First-principles data

| crystal | system | theory | remark | pre-reaction adsorption energy (negative = energetically favorable) [eV] | final-state energy with the by-product desorbed, referenced to the isolated reactants [eV] | ΔE (separated reactants → adsorbed products, before desorption) [eV] | volatile by-product desorption energy [eV] |
|---|---|---|---|---|---|---|---|
| α-cristobalite SiO2(101) with 4.9 single silanols per nm² | reaction O-Mg(C5H5)* + H2O2 → O-Mg(OOH)* + CpH (co-reactant's ligand exchange; following O-H* + MgCp2 → O-Mg(C5H5)* + CpH; the grafted Mg is bonded to one O and one OH of the surface), 1.63 nm² cell | RPBE//r²SCAN+rVV10 | not checked against measurements | -0.21 | -0.19 | -0.44 | 0.25 |